Calculations on Fe_i in corundum (Al2O3) (charge state +2, free-carrier scattering neglected, defect concentration 1 × 10²⁰ cm⁻³, directionally averaged) with HSE06 (partly with r2SCAN force constants) + T-matrix and Boltzmann transport (remark: the same calculation in r2SCAN missed its lab check on dopants that give free carriers; the defect's scattering is probably a little low) yield a phonon thermal conductivity k_ph at 300 K for a Casimir length of 20 nm of 10.4 W m⁻¹ K⁻¹, a phonon thermal conductivity k_ph at 300 K for a Casimir length of 100 nm of 16.7 W m⁻¹ K⁻¹ and a phonon thermal conductivity k_ph at 300 K for a Casimir length of 1000 nm of 24.7 W m⁻¹ K⁻¹.
Calculations on Mg_Ga in GaN (charge state -1, free-carrier scattering neglected, defect concentration 1 × 10²⁰ cm⁻³, directionally averaged) with HSE06 (partly with r2SCAN force constants) + T-matrix and Boltzmann transport (remark: the same calculation in r2SCAN missed its lab check on dopants that give free carriers; the defect's scattering is probably a little low) yield a phonon thermal conductivity k_ph at 300 K for a Casimir length of 20 nm of 18.5 W m⁻¹ K⁻¹, a phonon thermal conductivity k_ph at 300 K for a Casimir length of 100 nm of 45.1 W m⁻¹ K⁻¹ and a phonon thermal conductivity k_ph at 300 K for a Casimir length of 1000 nm of 95.3 W m⁻¹ K⁻¹.